MS0 predicts that S4 Se2 Sn2 Te1 (No. 5) (remark: doubtful: it includes the strain energy of another functional's geometry) has an energy of mixing from Sn2TeS6 and Sn2TeSe6 in the P-31m structure of 3.714 meV/atom.